Computed values

We ran DFT (PBEsol) on the neutral point defect Sc_Al (site 1 of 2) in Al₂InScN₄ in No. 10 (32 atoms/cell) and found that its mean outward shift of the defect site's first shell of neighbours is 0.079 Å and its largest shift of a host atom is 0.085 Å.